Formula, Theory, Remark, "Standard deviation over sites of the reaction energy of filling the O vacancy (from ½F2, charge 0 when empty and +1 when filled, Fermi level at the conduction band minimum) [eV]", "Standard deviation over sites of the reaction energy of filling the O vacancy (from ½F2, charge +2 when empty and +1 when filled, Fermi level at the conduction band minimum) [eV]"
"F-doped amorphous Ga-Zn-O (one F_O, Ga:Zn = 5:1)", DD-PBE0, a learned potential made the glass; not checked against measurements; the sites that gave a value needn't be typical, 0.57, 0.47